Task: estimate the DFT-PBEsol result for a Se substitutional on P (SeP) (4-fold site) in Ca₂Pt₇GaP₃ (space group F222, orthorhombic) (sublattice concentration 1/12) (remark: doubtful: it relaxed to a cell whose proportions differ from the given one's by over 8%).
Answer: substitution energy 0.79 eV

Q: What does HSE12 give for Fe₃Al₂B₂(100) surface (space group Cmmm, orthorhombic) (5.8-Å-thick slab) (remark: doubtful: it includes the strain energy of another functional's geometry)?
A: The surface energy is 2.12 J/m².

Task: estimate the DFT-PBEsol result for a (101) slab of CaGe₃ (around 13 Å in thickness).
Answer: work function 4.14 eV

Task: estimate the DFT-HSE06 result for TaW₆(100) surface (space group I4/mmm, tetragonal) (4.8-Å-thick slab).
Answer: work function 4.12 eV

Task: estimate the vdW-DF2 result for a N substitutional on O (NO) in AgSO₄ (space group I4̄, tetragonal) (sublattice concentration 1/16).
Answer: density of states within about 0.4 eV of the Fermi level 0.338 states/eV per atom

Q: What does DFT-HSE06 give for Pd₆Ge₂S(101̄0) surface (space group P6̄2m, hexagonal) (6.0-Å-thick slab)?
A: The density of states within about 0.2 eV of the Fermi level is 0.317 states/eV per atom.

Q: What does HSEsol give for a Mn substitutional on Sn (MnSn) in AgCu₂SnSe₄ (space group I4̄2m, tetragonal) (sublattice concentration 1/4)?
A: The net spin moment of the cell is 0.876 μB and the largest spin moment on one atom is 4.156 μB.

Q: What does PBEsol+DMFT give for a Sb substitutional on Te (SbTe) (next to 5 Mn) in Mn₃AlTe₆ (space group P1, triclinic) (sublattice concentration 1/18)?
A: The largest lasting moment of a d shell in the paramagnet is 3.530 μB and the largest instantaneous moment of a d shell is 3.686 μB.